Computed values

Q: What does LDA give for C$_{6}$H$_{11}$F$_{6}$N$_{2}$P (No. 14) (remark: doubtful)?
A: The hole conductivity effective mass (directional harmonic mean) is 6.745 m0.

Task: estimate the OFR2 result for MgYNO (No. 29) (on the lattice of MgLaNO) (remark: doubtful).
Answer: hole conductivity effective mass (directional harmonic mean) 0.809 m0

Q: What does PBEsol give for In$_{2}$Hf$_{2}$O$_{7}$ (No. 12) (on the lattice of Ga2Hf2O7) (remark: doubtful)?
A: The hole conductivity effective mass (directional harmonic mean) is 1.279 m0.

Q: What does PBEsol give for LiLuCl$_{4}$ (No. 88) (remark: doubtful)?
A: The hole conductivity effective mass (directional harmonic mean) is 1.825 m0.

Q: What does LDA give for PbIn$_{2}$O$_{4}$ (No. 227)?
A: The hole conductivity effective mass (directional harmonic mean) is 1.304 m0.

Task: estimate the mTASK result for GeBr$_{3}$ (No. 148) (remark: doubtful).
Answer: hole conductivity effective mass (directional harmonic mean) 2.937 m0

Task: estimate the r2SCAN+D3(BJ) result for C$_{16}$H$_{4}$Cl$_{4}$N$_{4}$ (No. 2) (remark: doubtful).
Answer: hole conductivity effective mass (directional harmonic mean) 1.419 m0

Q: What does mBJ give for Sr2LaTaO6 (R-3) (on the lattice of Ca2LaTaO6) (remark: doubtful)?
A: The hole conductivity effective mass (directional harmonic mean) is 2.469 m0.

Q: What does mBJ give for CO (No. 62) (at 1 GPa) (remark: doubtful)?
A: The hole conductivity effective mass (directional harmonic mean) is 6.668 m0.

Q: What does PBEsol give for BaSc$_{2}$Se$_{4}$O$_{12}$ (No. 2)?
A: The hole conductivity effective mass (directional harmonic mean) is 1.675 m0.

Task: estimate the PBEsol result for CdGeO$_{3}$ (No. 167) (on the lattice of ZnGeO3).
Answer: hole conductivity effective mass (directional harmonic mean) 1.635 m0

Task: estimate the r2SCAN result for Sr$_{2}$Bi$_{2}$O$_{7}$ (No. 74) (remark: doubtful).
Answer: hole conductivity effective mass (directional harmonic mean) 1.973 m0